First-principles data

Task: estimate the r2SCAN+D4 result for As₂OS₂ (space group C2/m) (remark: doubtful).
Answer: hole mass (harmonic mean over directions) 1.033 m_e